When La5RhTe4 (space group No. 129) is calculated with PBEsol, the net spin moment is 0.0 Bohr magnetons per atom.